Simulation summary

Calculations on CaBN in Pnma, No. 62 with r2SCAN meta-GGA yield a magnetic moment of 0.00 μB/atom.
Calculations on Cd2Pb3 in I4/mmm, No. 139 with r2SCAN meta-GGA yield a computed VBM–CBM gap of 0.00 eV.